Calculated properties

AlCu (11-20) surface [R-3m], thickness t = 5.5 Å
functional: PBEsol
average nearest-neighbour interatomic distance: 2.477 Å
slab thickness between the outermost nuclei: 4.050 Å
smallest interatomic separation: 2.438 Å

FeBi₂Se₄ [R-3m], nanosheet, 1 ML
functional: LDA
total magnetic moment per atom: 0.57 μB/atom

B₄PN₃ [P-43m]
functional: PBEsol
hole effective mass mh* harmonically averaged over directions: 0.416 m₀
mixing energy relative to BN and BP in the F-43m structure: 487.0 meV atom⁻¹
GH: 266.6 GPa
Hill Young's modulus EH: 608.7 GPa
maximum phonon frequency at Γ (simulation cell): 1168 cm⁻¹

monoclinic Co₃Se₄ (001) surface, thickness t = 15.8 Å
functional: PBEsol
density of states at the Fermi level: 0.781 states/eV per atom
spin polarisation in the vicinity of the Fermi level: -1.99 %
maximum local spin moment: 0.378 Bohr magnetons